Calculated properties

| Compound | Space group | Theory | Result |
|---|---|---|---|
| TaRuRhGe | I-4m2, No. 119 | r2SCAN | unscreened plasma energy of free electrons 2.71 eV; least unscreened plasma energy over polarisations 1.98 eV; lowest plasmon 22.63 eV; sunlight absorbed by an opaque piece 46 %; daylight through a 10 nm film 16 %; width of hyperbolic range 0.00 eV |
| Tl2Sc2UTe6 | C2/m, No. 12 | r²SCAN+rVV10 | electrons per atom (filled shells, U 5f) 2.9; band centre from the valence band top (filled shells, U 5f) -0.65 eV; electrons per atom (filled shells, Te 5s) 1.7; band centre from the valence band top (filled shells, Te 5s) -10.66 eV; electrons per atom (filled shells, Te 5p) 4.5; band centre from the valence band top (filled shells, Te 5p) -2.18 eV |